Relaxed structures from a DFT study of Si on Nb's site at the 1/2⟨111⟩ 71° mixed dislocation in Nb (Im-3m)

They can include metastable forms and reference structures, such as a clean host or a free molecule. Learned potentials proposed many of the starting structures, and made any amorphous part.

The defect in the dipole's cell (Nb413Si), relaxed in PBEsol with the first 225 atoms held:
414
Lattice="30.7444 0 -0.4724 1.2565 27.8429 0.4441 0 0 8.5031" pbc="T T T"
Nb 26.394 3.085 -0.128
Nb 18.149 3.307 -0.14
Nb 22.319 5.407 -0.131
Nb 30.457 5.461 -0.126
Nb 26.357 7.661 -0.135
Nb 18.396 7.866 -0.108
Nb 14.752 10.514 -0.018
Nb 10.872 8.431 0.123
Nb 10.966 13.136 0.099
Nb 14.827 15.341 0.065
Nb 7.105 10.689 0.186
Nb 3.557 7.941 0.307
Nb 3.998 3.44 0.402
Nb 8.165 5.905 0.442
Nb 8.289 1.437 0.559
Nb 16.674 1.158 0.729
Nb 12.51 3.631 0.707
Nb 20.915 3.177 0.809
Nb 29.146 3.159 0.826
Nb 25.023 5.361 0.81
Nb 16.885 5.607 0.83
Nb 29.027 7.71 0.813
Nb 21.031 7.76 0.818
Nb 17.26 10.335 0.872
Nb 13.279 8.176 0.956
Nb 13.538 13.018 1
Nb 9.66 15.501 1.049
Nb 13.57 17.788 1.04
Nb 9.613 20.188 1.047
Nb 13.65 22.444 1.043
Nb 9.574 24.763 1.041
Nb 5.377 26.858 0.972
Nb 9.675 10.825 1.059
Nb 13.706 26.983 1.07
Nb 6.088 8.137 1.176
Nb 2.453 5.571 1.292
Nb 2.664 1.147 1.396
Nb 6.842 3.615 1.421
Nb 11.069 1.441 1.576
Nb 19.48 0.996 1.702
Nb 15.344 3.463 1.724
Nb 11.181 5.919 1.677
Nb 23.657 3.092 1.754
Nb 27.733 5.382 1.756
Nb 19.61 5.498 1.765
Nb 23.688 7.681 1.753
Nb 15.797 7.991 1.822
Nb 19.812 10.186 1.781
Nb 12.248 10.722 1.935
Nb 16.075 12.85 1.887
Nb 8.502 8.416 1.996
Nb 8.373 13.119 2.012
Nb 12.254 15.465 1.982
Nb 16.162 17.668 1.966
Nb 8.328 17.838 1.99
Nb 12.283 20.17 1.993
Nb 16.358 22.355 1.983
Nb 8.236 22.465 1.99
Nb 12.312 24.758 1.993
Nb 16.486 26.857 2.045
Nb 8.168 26.983 1.956
Nb 4.601 10.456 2.142
Nb 0.938 7.81 2.226
Nb 1.182 3.284 2.259
Nb 5.244 5.707 2.257
Nb 5.489 1.309 2.388
Nb 9.678 3.696 2.482
Nb 13.861 1.32 2.578
Nb 26.394 3.085 2.706
Nb 18.149 3.307 2.694
Nb 22.319 5.407 2.704
Nb 30.457 5.461 2.708
Nb 14.103 5.736 2.703
Nb 26.357 7.661 2.7
Nb 18.396 7.866 2.727
Nb 14.752 10.515 2.816
Nb 10.966 13.136 2.933
Nb 14.827 15.341 2.9
Nb 10.952 17.855 2.938
Nb 14.94 20.092 2.929
Nb 10.946 22.489 2.937
Nb 6.821 24.687 2.921
Nb 15.053 24.675 2.938
Nb 10.939 27.037 2.932
Nb 10.872 8.432 2.958
Nb 7.105 10.689 3.02
Nb 3.557 7.941 3.141
Nb 3.998 3.44 3.236
Nb 8.165 5.905 3.276
Nb 8.289 1.437 3.393
Nb 12.509 3.631 3.541
Nb 16.674 1.158 3.563
Nb 20.915 3.177 3.643
Nb 25.023 5.361 3.644
Nb 29.027 7.71 3.647
Nb 29.146 3.159 3.66
Nb 16.885 5.607 3.665
Nb 21.031 7.76 3.652
Nb 17.26 10.335 3.706
Nb 13.28 8.177 3.79
Nb 13.538 13.018 3.834
Nb 5.377 26.858 3.806
Nb 9.676 10.825 3.894
Nb 9.66 15.501 3.884
Nb 13.57 17.788 3.875
Nb 9.613 20.188 3.881
Nb 13.65 22.444 3.878
Nb 9.574 24.763 3.875
Nb 13.706 26.983 3.904
Nb 6.088 8.137 4.011
Nb 2.453 5.571 4.126
Nb 2.664 1.147 4.23
Nb 6.842 3.615 4.256
Nb 11.069 1.441 4.411
Nb 19.48 0.996 4.537
Nb 11.181 5.919 4.512
Nb 23.656 3.092 4.588
Nb 15.344 3.463 4.558
Nb 27.733 5.382 4.591
Nb 19.61 5.498 4.599
Nb 23.688 7.681 4.587
Nb 19.812 10.186 4.616
Nb 15.797 7.991 4.657
Nb 16.075 12.85 4.722
Nb 8.502 8.416 4.83
Nb 12.248 10.722 4.769
Nb 8.373 13.119 4.846
Nb 12.254 15.465 4.816
Nb 16.162 17.668 4.8
Nb 8.328 17.838 4.824
Nb 12.283 20.17 4.828
Nb 16.358 22.355 4.817
Nb 8.236 22.465 4.825
Nb 12.312 24.758 4.828
Nb 8.168 26.983 4.79
Nb 16.486 26.857 4.879
Nb 4.601 10.456 4.977
Nb 1.182 3.284 5.094
Nb 5.244 5.707 5.091
Nb 0.938 7.81 5.06
Nb 5.489 1.309 5.222
Nb 9.678 3.696 5.316
Nb 13.861 1.319 5.412
Nb 26.393 3.085 5.54
Nb 18.149 3.307 5.528
Nb 22.319 5.407 5.538
Nb 30.457 5.461 5.543
Nb 14.103 5.736 5.537
Nb 26.357 7.661 5.534
Nb 18.396 7.866 5.561
Nb 14.752 10.514 5.65
Nb 14.827 15.341 5.734
Nb 10.872 8.432 5.792
Nb 10.966 13.136 5.768
Nb 10.952 17.856 5.772
Nb 14.94 20.092 5.763
Nb 10.947 22.489 5.772
Nb 6.821 24.687 5.755
Nb 15.053 24.675 5.772
Nb 10.939 27.037 5.767
Nb 7.105 10.689 5.855
Nb 3.557 7.941 5.976
Nb 3.998 3.44 6.071
Nb 8.165 5.905 6.11
Nb 8.289 1.437 6.228
Nb 16.674 1.158 6.397
Nb 12.51 3.63 6.376
Nb 20.914 3.177 6.478
Nb 29.146 3.159 6.495
Nb 25.023 5.361 6.478
Nb 16.885 5.607 6.499
Nb 29.027 7.71 6.481
Nb 21.031 7.76 6.487
Nb 17.26 10.335 6.54
Nb 13.28 8.177 6.625
Nb 5.377 26.858 6.64
Nb 9.676 10.825 6.728
Nb 13.538 13.018 6.668
Nb 9.66 15.502 6.718
Nb 13.57 17.788 6.709
Nb 9.613 20.188 6.715
Nb 13.65 22.444 6.712
Nb 9.574 24.763 6.71
Nb 13.706 26.983 6.739
Nb 6.088 8.137 6.845
Nb 2.453 5.571 6.96
Nb 2.664 1.147 7.064
Nb 6.842 3.615 7.09
Nb 11.069 1.441 7.245
Nb 11.181 5.919 7.346
Nb 19.48 0.996 7.371
Nb 23.656 3.092 7.422
Nb 15.344 3.463 7.393
Nb 27.733 5.382 7.425
Nb 19.61 5.498 7.433
Nb 23.687 7.681 7.422
Nb 19.812 10.186 7.45
Nb 15.797 7.991 7.491
Nb 12.248 10.722 7.603
Nb 16.075 12.85 7.556
Nb 16.162 17.668 7.634
Nb 8.168 26.983 7.624
Nb 8.502 8.416 7.665
Nb 8.373 13.119 7.68
Nb 12.254 15.465 7.651
Nb 8.328 17.838 7.658
Nb 12.283 20.17 7.662
Nb 16.358 22.355 7.652
Nb 8.236 22.465 7.659
Nb 12.312 24.758 7.662
Nb 16.486 26.857 7.713
Nb 4.601 10.456 7.811
Nb 1.182 3.284 7.928
Nb 5.244 5.707 7.926
Nb 0.938 7.81 7.894
Nb 5.489 1.31 8.056
Nb 13.861 1.32 8.246
Nb 9.678 3.696 8.15
Nb 14.103 5.736 8.371
Nb 10.952 17.855 8.606
Nb 14.94 20.092 8.598
Nb 10.947 22.489 8.606
Nb 6.821 24.687 8.589
Nb 15.053 24.675 8.607
Nb 10.939 27.037 8.601
Nb 22.268 0.868 -0.165
Nb 30.16 14.895 -0.195
Nb 30.584 0.98 -0.062
Nb 22.403 10.068 -0.126
Nb 30.25 10.111 -0.138
Nb 26.31 12.36 -0.136
Nb 18.605 12.678 -0.054
Nb 22.449 14.852 -0.081
Nb 18.729 17.522 0.04
Nb 19.067 22.243 0.081
Nb 3.261 12.768 0.237
Nb 23.428 24.233 0.185
Nb 19.287 26.699 0.179
Nb 27.675 26.378 0.342
Nb 27.73 21.825 0.404
Nb 28.871 17.182 0.715
Nb 25.233 19.486 0.693
Nb 25.031 0.803 0.81
Nb 25.018 10.001 0.809
Nb 28.898 12.428 0.794
Nb 21.148 12.52 0.848
Nb 24.995 14.712 0.822
Nb 21.255 17.354 0.928
Nb 17.379 15.184 0.968
Nb 17.574 19.981 1.022
Nb 21.827 22.118 1.025
Nb 5.512 22.39 1.044
Nb 1.207 24.387 0.988
Nb 5.802 12.965 1.117
Nb 5.722 17.736 1.055
Nb 1.709 19.897 1.109
Nb 17.811 24.549 1.05
Nb 1.964 15.071 1.163
Nb 26.277 24.125 1.247
Nb 22.102 26.537 1.158
Nb 2.079 10.261 1.253
Nb 30.464 26.512 1.354
Nb 30.704 22.11 1.512
Nb 31.379 17.383 1.622
Nb 27.592 14.76 1.73
Nb 27.555 19.414 1.718
Nb 27.798 0.851 1.785
Nb 27.641 10.016 1.757
Nb 23.718 12.396 1.77
Nb 23.769 17.172 1.795
Nb 19.91 15.011 1.863
Nb 20.186 19.858 1.919
Nb 4.505 15.266 2.048
Nb 4.283 20.035 2.005
Nb 24.726 21.937 2.016
Nb 20.605 24.396 2.012
Nb 4.036 24.562 1.966
Nb 0.722 12.576 2.182
Nb 24.902 26.403 2.155
Nb 29.104 24.19 2.313
Nb 30.172 14.875 2.642
Nb 29.901 19.677 2.641
Nb 22.267 0.867 2.67
Nb 22.403 10.068 2.708
Nb 30.251 10.11 2.696
Nb 26.313 12.358 2.699
Nb 26.317 17.054 2.696
Nb 30.586 0.983 2.772
Nb 18.603 12.678 2.78
Nb 22.443 14.85 2.752
Nb 22.726 19.698 2.777
Nb 2.548 26.692 2.822
Nb 18.728 17.522 2.873
Nb 6.945 20.137 2.937
Nb 19.074 22.24 2.912
Nb 2.766 22.277 2.945
Nb 7.069 15.427 2.955
Nb 3.155 17.575 2.986
Nb 23.442 24.227 3.015
Nb 19.288 26.699 3.012
Nb 3.264 12.766 3.072
Nb 27.682 26.382 3.177
Nb 27.751 21.895 3.28
Nb 25.03 0.804 3.644
Nb 25.019 10.001 3.645
Nb 28.898 12.423 3.63
Nb 25.009 14.735 3.647
Nb 28.86 17.166 3.574
Nb 25.153 19.447 3.557
Nb 21.148 12.52 3.685
Nb 17.379 15.184 3.804
Nb 21.252 17.351 3.759
Nb 1.207 24.388 3.819
Nb 5.721 17.737 3.891
Nb 1.678 19.895 3.942
Nb 17.578 19.981 3.853
Nb 21.842 22.125 3.859
Nb 5.511 22.387 3.879
Nb 17.813 24.548 3.885
Nb 5.804 12.966 3.951
Nb 1.968 15.07 3.994
Nb 22.104 26.537 3.994
Nb 2.08 10.258 4.087
Nb 26.287 24.128 4.083
Nb 30.472 26.522 4.192
Nb 30.692 22.105 4.349
Nb 31.366 17.383 4.465
Nb 27.798 0.854 4.619
Nb 27.643 10.016 4.59
Nb 23.722 12.401 4.601
Nb 27.606 14.753 4.576
Nb 23.754 17.168 4.645
Nb 19.91 15.014 4.697
Nb 27.447 19.443 4.69
Nb 20.202 19.86 4.764
Nb 4.291 20.036 4.842
Nb 20.605 24.403 4.842
Nb 4.031 24.562 4.799
Nb 4.504 15.264 4.882
Nb 24.741 21.938 4.852
Nb 0.726 12.573 5.016
Nb 24.907 26.404 4.991
Nb 29.109 24.2 5.152
Nb 22.267 0.87 5.505
Nb 22.404 10.071 5.542
Nb 30.252 10.109 5.532
Nb 26.313 12.362 5.535
Nb 30.177 14.86 5.463
Nb 26.294 17.062 5.54
Nb 29.869 19.677 5.496
Nb 30.586 0.984 5.607
Nb 18.605 12.678 5.615
Nb 22.449 14.853 5.584
Nb 22.719 19.702 5.621
Nb 18.729 17.522 5.708
Nb 19.075 22.245 5.747
Nb 2.547 26.693 5.658
Nb 7.069 15.429 5.789
Nb 3.15 17.578 5.815
Nb 6.944 20.138 5.77
Nb 2.767 22.271 5.775
Nb 23.434 24.238 5.843
Nb 19.287 26.701 5.846
Nb 3.263 12.767 5.908
Nb 27.684 26.386 6.014
Nb 27.715 21.84 6.152
Nb 28.868 17.181 6.412
Nb 25.032 0.804 6.48
Nb 25.02 10.001 6.478
Nb 28.9 12.425 6.465
Nb 21.15 12.521 6.518
Nb 25.014 14.748 6.486
Nb 25.189 19.517 6.451
Nb 17.379 15.184 6.638
Nb 21.249 17.355 6.599
Nb 5.72 17.736 6.724
Nb 17.579 19.98 6.686
Nb 21.816 22.124 6.689
Nb 5.512 22.389 6.711
Nb 1.204 24.386 6.653
Nb 17.812 24.55 6.72
Nb 5.802 12.966 6.785
Nb 1.963 15.069 6.829
Nb 1.674 19.898 6.773
Nb 22.103 26.542 6.825
Nb 2.08 10.259 6.922
Nb 26.276 24.119 6.901
Nb 30.466 26.515 7.027
Nb 30.714 22.107 7.183
Nb 31.385 17.389 7.296
Nb 27.641 10.016 7.426
Nb 23.719 12.399 7.433
Nb 27.594 14.751 7.404
Nb 27.797 0.851 7.455
Nb 19.911 15.011 7.531
Nb 23.756 17.18 7.47
Si 27.54 19.332 7.461
Nb 20.18 19.864 7.597
Nb 4.032 24.56 7.633
Nb 4.504 15.265 7.717
Nb 4.298 20.037 7.668
Nb 24.643 21.985 7.689
Nb 20.605 24.399 7.678
Nb 24.905 26.404 7.823
Nb 0.723 12.574 7.854
Nb 29.09 24.17 7.986
Nb 29.923 19.703 8.287
Nb 26.311 17.069 8.354
Nb 22.739 19.701 8.455
Nb 2.547 26.692 8.491
Nb 7.068 15.428 8.623
Nb 3.157 17.576 8.65
Nb 6.946 20.137 8.607
Nb 2.775 22.274 8.611

The defect in the dipole's cell (Nb413Si), relaxed in PBEsol with the first 222 atoms held:
414
Lattice="30.7444 0 -0.4724 1.2565 27.8429 0.4441 0 0 8.5031" pbc="T T T"
Nb 18.149 3.307 -0.14
Nb 22.319 5.407 -0.131
Nb 30.457 5.461 -0.126
Nb 26.357 7.661 -0.135
Nb 18.396 7.866 -0.108
Nb 22.403 10.064 -0.128
Nb 30.254 10.107 -0.138
Nb 18.601 12.674 -0.056
Nb 14.752 10.514 -0.018
Nb 10.872 8.431 0.123
Nb 10.966 13.136 0.099
Nb 14.827 15.341 0.065
Nb 7.105 10.689 0.186
Nb 3.557 7.941 0.307
Nb 3.998 3.44 0.402
Nb 8.165 5.905 0.442
Nb 8.289 1.437 0.559
Nb 16.674 1.158 0.729
Nb 12.51 3.631 0.707
Nb 25.023 5.361 0.81
Nb 16.885 5.607 0.83
Nb 29.027 7.71 0.813
Nb 21.031 7.76 0.818
Nb 25.02 9.994 0.808
Nb 21.147 12.513 0.847
Nb 17.26 10.335 0.872
Nb 13.279 8.176 0.956
Nb 13.538 13.018 1
Nb 17.373 15.18 0.97
Nb 9.66 15.501 1.049
Nb 13.57 17.788 1.04
Nb 9.613 20.188 1.047
Nb 13.65 22.444 1.043
Nb 9.574 24.763 1.041
Nb 9.675 10.825 1.059
Nb 5.803 12.966 1.114
Nb 13.706 26.983 1.07
Nb 6.088 8.137 1.176
Nb 2.453 5.571 1.292
Nb 2.082 10.26 1.252
Nb 6.842 3.615 1.421
Nb 11.069 1.441 1.576
Nb 15.344 3.463 1.724
Nb 11.181 5.919 1.677
Nb 19.61 5.498 1.765
Nb 23.688 7.681 1.753
Nb 15.797 7.991 1.822
Nb 27.645 10.01 1.756
Nb 19.812 10.186 1.781
Nb 12.248 10.722 1.935
Nb 16.075 12.85 1.887
Nb 8.502 8.416 1.996
Nb 8.373 13.119 2.012
Nb 12.254 15.465 1.982
Nb 16.162 17.668 1.966
Nb 8.328 17.838 1.99
Nb 12.283 20.17 1.993
Nb 16.358 22.355 1.983
Nb 12.312 24.758 1.993
Nb 16.486 26.857 2.045
Nb 8.168 26.983 1.956
Nb 4.601 10.456 2.142
Nb 0.938 7.81 2.226
Nb 5.244 5.707 2.257
Nb 5.489 1.309 2.388
Nb 9.678 3.696 2.482
Nb 13.861 1.32 2.578
Nb 18.149 3.307 2.694
Nb 22.319 5.407 2.704
Nb 30.457 5.461 2.708
Nb 14.103 5.736 2.703
Nb 26.357 7.661 2.7
Nb 18.396 7.866 2.727
Nb 22.403 10.064 2.706
Nb 30.254 10.107 2.697
Nb 14.752 10.515 2.816
Nb 18.601 12.674 2.778
Nb 10.966 13.136 2.933
Nb 14.827 15.341 2.9
Nb 10.952 17.855 2.938
Nb 14.94 20.092 2.929
Nb 10.946 22.489 2.937
Nb 15.053 24.675 2.938
Nb 10.939 27.037 2.932
Nb 10.872 8.432 2.958
Nb 7.105 10.689 3.02
Nb 7.068 15.429 2.952
Nb 3.557 7.941 3.141
Nb 3.998 3.44 3.236
Nb 8.165 5.905 3.276
Nb 8.289 1.437 3.393
Nb 12.509 3.631 3.541
Nb 16.674 1.158 3.563
Nb 25.023 5.361 3.644
Nb 29.027 7.71 3.647
Nb 25.02 9.994 3.643
Nb 16.885 5.607 3.665
Nb 21.031 7.76 3.652
Nb 17.26 10.335 3.706
Nb 21.147 12.513 3.681
Nb 13.28 8.177 3.79
Nb 13.538 13.018 3.834
Nb 17.373 15.18 3.804
Nb 9.676 10.825 3.894
Nb 5.803 12.967 3.948
Nb 9.66 15.501 3.884
Nb 13.57 17.788 3.875
Nb 9.613 20.188 3.881
Nb 13.65 22.444 3.878
Nb 9.574 24.763 3.875
Nb 13.706 26.983 3.904
Nb 6.088 8.137 4.011
Nb 2.453 5.571 4.126
Nb 2.081 10.26 4.086
Nb 6.842 3.615 4.256
Nb 11.069 1.441 4.411
Nb 11.181 5.919 4.512
Nb 15.344 3.463 4.558
Nb 19.61 5.498 4.599
Nb 23.688 7.681 4.587
Nb 27.644 10.01 4.591
Nb 19.812 10.186 4.616
Nb 15.797 7.991 4.657
Nb 16.075 12.85 4.722
Nb 8.502 8.416 4.83
Nb 12.248 10.722 4.769
Nb 8.373 13.119 4.846
Nb 12.254 15.465 4.816
Nb 16.162 17.668 4.8
Nb 8.328 17.838 4.824
Nb 12.283 20.17 4.828
Nb 16.358 22.355 4.817
Nb 12.312 24.758 4.828
Nb 8.168 26.983 4.79
Nb 16.486 26.857 4.879
Nb 4.601 10.456 4.977
Nb 5.244 5.707 5.091
Nb 0.938 7.81 5.06
Nb 5.489 1.309 5.222
Nb 9.678 3.696 5.316
Nb 13.861 1.319 5.412
Nb 18.149 3.307 5.528
Nb 22.319 5.407 5.538
Nb 30.457 5.461 5.543
Nb 14.103 5.736 5.537
Nb 26.357 7.661 5.534
Nb 22.403 10.064 5.54
Nb 30.254 10.107 5.531
Nb 18.396 7.866 5.561
Nb 18.601 12.674 5.613
Nb 14.752 10.514 5.65
Nb 14.827 15.341 5.734
Nb 10.872 8.432 5.792
Nb 10.966 13.136 5.768
Nb 7.069 15.429 5.786
Nb 10.952 17.856 5.772
Nb 14.94 20.092 5.763
Nb 10.947 22.489 5.772
Nb 15.053 24.675 5.772
Nb 10.939 27.037 5.767
Nb 7.105 10.689 5.855
Nb 3.557 7.941 5.976
Nb 3.998 3.44 6.071
Nb 8.165 5.905 6.11
Nb 8.289 1.437 6.228
Nb 16.674 1.158 6.397
Nb 12.51 3.63 6.376
Nb 25.023 5.361 6.478
Nb 16.885 5.607 6.499
Nb 29.027 7.71 6.481
Nb 21.031 7.76 6.487
Nb 25.02 9.994 6.477
Nb 17.26 10.335 6.54
Nb 21.147 12.513 6.516
Nb 13.28 8.177 6.625
Nb 17.373 15.18 6.638
Nb 9.676 10.825 6.728
Nb 13.538 13.018 6.668
Nb 9.66 15.502 6.718
Nb 13.57 17.788 6.709
Nb 9.613 20.188 6.715
Nb 13.65 22.444 6.712
Nb 9.574 24.763 6.71
Nb 13.706 26.983 6.739
Nb 6.088 8.137 6.845
Nb 5.803 12.967 6.783
Nb 2.082 10.26 6.921
Nb 2.453 5.571 6.96
Nb 6.842 3.615 7.09
Nb 11.069 1.441 7.245
Nb 11.181 5.919 7.346
Nb 15.344 3.463 7.393
Nb 19.61 5.498 7.433
Nb 23.687 7.681 7.422
Nb 27.644 10.01 7.425
Nb 19.812 10.186 7.45
Nb 15.797 7.991 7.491
Nb 12.248 10.722 7.603
Nb 16.075 12.85 7.556
Nb 16.162 17.668 7.634
Nb 8.168 26.983 7.624
Nb 8.502 8.416 7.665
Nb 8.373 13.119 7.68
Nb 12.254 15.465 7.651
Nb 8.328 17.838 7.658
Nb 12.283 20.17 7.662
Nb 16.358 22.355 7.652
Nb 12.312 24.758 7.662
Nb 16.486 26.857 7.713
Nb 4.601 10.456 7.811
Nb 5.244 5.707 7.926
Nb 0.938 7.81 7.894
Nb 5.489 1.31 8.056
Nb 13.861 1.32 8.246
Nb 9.678 3.696 8.15
Nb 14.103 5.736 8.371
Nb 7.068 15.429 8.62
Nb 10.952 17.855 8.606
Nb 14.94 20.092 8.598
Nb 10.947 22.489 8.606
Nb 15.053 24.675 8.607
Nb 10.939 27.037 8.601
Nb 22.27 0.854 -0.167
Nb 30.155 14.897 -0.205
Nb 30.587 0.991 -0.064
Nb 26.391 3.077 -0.135
Nb 26.32 12.36 -0.129
Nb 22.441 14.828 -0.08
Nb 18.713 17.515 0.047
Nb 19.072 22.247 0.085
Nb 3.258 12.768 0.233
Nb 23.469 24.193 0.186
Nb 19.297 26.696 0.177
Nb 27.676 26.37 0.334
Si 28.263 21.946 0.466
Nb 28.846 17.235 0.74
Nb 25.03 0.787 0.801
Nb 20.916 3.177 0.808
Nb 29.14 3.155 0.82
Nb 28.902 12.432 0.794
Nb 25.017 14.719 0.829
Nb 25.053 19.371 0.817
Nb 21.217 17.334 0.939
Nb 17.571 19.985 1.024
Nb 21.835 22.111 1.038
Nb 5.522 22.385 1.033
Nb 1.246 24.402 0.974
Nb 5.377 26.861 0.969
Nb 5.72 17.731 1.054
Nb 1.705 19.881 1.088
Nb 17.818 24.549 1.05
Nb 1.951 15.071 1.152
Nb 26.348 24.016 1.201
Nb 22.119 26.52 1.154
Nb 30.469 26.508 1.339
Nb 2.66 1.149 1.394
Nb 30.828 22.099 1.513
Nb 31.357 17.386 1.607
Nb 19.488 0.994 1.698
Nb 23.655 3.087 1.75
Nb 27.598 14.767 1.74
Nb 27.44 19.642 1.703
Nb 27.787 0.84 1.775
Nb 27.731 5.378 1.754
Nb 23.726 12.385 1.769
Nb 23.729 17.111 1.832
Nb 19.899 15.003 1.862
Nb 20.166 19.857 1.937
Nb 4.499 15.264 2.044
Nb 4.302 20.024 1.996
Nb 8.238 22.467 1.989
Nb 20.625 24.387 2.014
Nb 4.051 24.566 1.953
Nb 24.699 21.899 2.059
Nb 24.906 26.388 2.145
Nb 0.719 12.577 2.177
Nb 1.177 3.283 2.257
Nb 29.134 24.166 2.264
Nb 30.154 14.897 2.632
Nb 29.904 19.683 2.599
Nb 22.269 0.859 2.668
Nb 26.386 3.073 2.697
Nb 26.318 12.355 2.704
Nb 26.306 17.061 2.703
Nb 30.578 0.979 2.761
Nb 22.441 14.827 2.755
Nb 22.684 19.677 2.82
Nb 2.554 26.697 2.816
Nb 18.714 17.517 2.881
Nb 6.949 20.134 2.933
Nb 19.074 22.246 2.917
Nb 2.812 22.268 2.937
Nb 6.822 24.69 2.917
Nb 3.15 17.569 2.976
Nb 23.482 24.204 3.007
Nb 19.299 26.697 3.012
Nb 3.258 12.769 3.067
Nb 27.668 26.361 3.15
Nb 27.867 21.945 3.244
Nb 25.025 0.798 3.634
Nb 20.915 3.176 3.641
Nb 28.902 12.431 3.63
Nb 28.843 17.212 3.566
Nb 25.1 19.397 3.632
Nb 29.14 3.151 3.652
Nb 25.016 14.713 3.665
Nb 21.222 17.337 3.776
Nb 1.218 24.393 3.807
Nb 5.377 26.861 3.805
Nb 5.721 17.73 3.888
Nb 1.688 19.886 3.924
Nb 17.57 19.986 3.858
Nb 21.851 22.118 3.875
Nb 5.518 22.385 3.873
Nb 17.818 24.549 3.884
Nb 1.952 15.069 3.987
Nb 22.118 26.527 3.988
Nb 26.306 24.108 4.057
Nb 2.659 1.147 4.226
Nb 30.468 26.52 4.177
Nb 30.747 22.111 4.339
Nb 31.357 17.382 4.443
Nb 19.484 0.997 4.533
Nb 27.787 0.85 4.607
Nb 23.655 3.091 4.586
Nb 27.731 5.379 4.587
Nb 23.726 12.386 4.605
Nb 27.603 14.766 4.576
Nb 27.451 19.535 4.603
Nb 19.9 15.003 4.696
Nb 23.731 17.117 4.663
Nb 20.171 19.86 4.77
Nb 4.294 20.022 4.833
Nb 8.238 22.467 4.822
Nb 20.622 24.392 4.846
Nb 4.046 24.568 4.791
Nb 4.499 15.264 4.878
Nb 24.81 21.915 4.885
Nb 0.72 12.576 5.012
Nb 24.902 26.4 4.972
Nb 1.179 3.282 5.09
Nb 29.125 24.209 5.124
Nb 29.888 19.716 5.418
Nb 22.265 0.864 5.503
Nb 26.39 3.08 5.533
Nb 26.32 12.357 5.54
Nb 30.157 14.891 5.467
Nb 26.298 17.065 5.539
Nb 30.583 0.987 5.597
Nb 22.442 14.831 5.59
Nb 22.693 19.684 5.647
Nb 2.558 26.694 5.647
Nb 18.715 17.516 5.715
Nb 3.147 17.572 5.809
Nb 6.946 20.136 5.767
Nb 19.077 22.248 5.75
Nb 2.781 22.269 5.762
Nb 23.466 24.211 5.847
Nb 6.823 24.689 5.752
Nb 19.299 26.696 5.845
Nb 3.26 12.766 5.902
Nb 27.678 26.4 5.994
Nb 27.862 22.018 6.203
Nb 28.844 17.234 6.414
Nb 25.03 0.798 6.471
Nb 20.919 3.172 6.478
Nb 29.141 3.157 6.489
Nb 28.903 12.43 6.463
Nb 25.019 14.722 6.5
Nb 25.095 19.411 6.486
Nb 21.219 17.337 6.606
Nb 1.226 24.401 6.647
Nb 5.377 26.861 6.637
Nb 5.719 17.731 6.721
Nb 17.57 19.986 6.69
Nb 21.838 22.117 6.705
Nb 5.518 22.385 6.705
Nb 17.818 24.548 6.719
Nb 1.952 15.072 6.818
Nb 1.681 19.888 6.755
Nb 22.121 26.525 6.824
Nb 26.282 24.165 6.892
Nb 30.496 26.551 7.002
Nb 2.662 1.149 7.062
Nb 30.743 22.121 7.178
Nb 31.36 17.379 7.273
Nb 27.797 0.855 7.447
Nb 19.488 0.992 7.367
Nb 23.66 3.085 7.42
Nb 27.732 5.379 7.422
Nb 23.727 12.387 7.438
Nb 27.603 14.773 7.416
Nb 19.899 15.003 7.531
Nb 23.727 17.116 7.494
Nb 27.443 19.613 7.462
Nb 20.164 19.858 7.603
Nb 4.05 24.564 7.622
Nb 4.499 15.264 7.713
Nb 4.3 20.027 7.662
Nb 24.69 21.917 7.706
Nb 8.239 22.466 7.657
Nb 20.623 24.393 7.682
Nb 0.719 12.578 7.846
Nb 24.918 26.375 7.831
Nb 1.179 3.284 7.924
Nb 29.151 24.258 7.953
Nb 29.925 19.713 8.275
Nb 26.31 17.092 8.374
Nb 22.678 19.677 8.476
Nb 2.562 26.7 8.485
Nb 3.148 17.573 8.642
Nb 6.949 20.134 8.601
Nb 2.788 22.27 8.59
Nb 6.826 24.689 8.586
